Calculated properties

| Crystal | Symmetry | Case | Theory | Remark | Highest Γ-point phonon frequency [cm⁻¹] |
|---|---|---|---|---|---|
| CaRu2P2 | I4/mmm | on the lattice of CaCo2P2 | r2SCAN | without LO-TO splitting | 457 |
| AgCuHgSnTe4 | I-4 | at 4 GPa | r2SCAN | without LO-TO splitting | 202 |
| Cd3Zn3S2Te4 | P3m1, no. 156 | - | PET-OMAD-S (machine-learned potential) | without LO-TO splitting | 301 |
| Cs2PdF6 | P-3m1 | at 10 GPa | r2SCAN | without LO-TO splitting | 616 |
| ZrRhAl2 intermetallic | P4/mmm, no. 123 | - | PET-MAD-S 1.6 (machine-learned potential) | without LO-TO splitting | 356 |
| Ge2Si3 | R3m | - | r2SCAN | without LO-TO splitting | 492 |
| ordered Ga0.75Al0.25As0.75Sb0.25 | R3m, no. 160 | - | LDA | without LO-TO splitting | 344 |
| tin sulfide (Sn2S3) | P-3m1, no. 164 | lattice fixed to that of Sn2Se3 | r²SCAN+rVV10 | without LO-TO splitting | 264 |
| Ti3WIn2 intermetallic | P4/mmm, no. 123 | - | PBEsol | without LO-TO splitting | 299 |
| gold copper scandium telluride (AuCuSc2Te4) | I-42m, no. 121 | lattice fixed to that of AuCuIn2Te4 | r2SCAN | without LO-TO splitting | 242 |
| MgB2SiN4 | I-42m, no. 121 | - | PBEsol | without LO-TO splitting | 940 |
| Ta7Pt intermetallic | I4/mmm, no. 139 | -1% [100] uniaxial strain | HSE06 | without LO-TO splitting | 196 |
| CdPbSSe | P-6m2 | - | rVV10 | without LO-TO splitting | 225 |
| BaPt4Cd intermetallic | F-43m, no. 216 | lattice fixed to that of BaPt4In | HSE06 | without LO-TO splitting | 195 |
| L11 PtCu | R-3m, no. 166 | - | HSE06 | without LO-TO splitting | 225 |
| NbAgNi4 intermetallic | F-43m, no. 216 | - | HSEsol | without LO-TO splitting | 414 |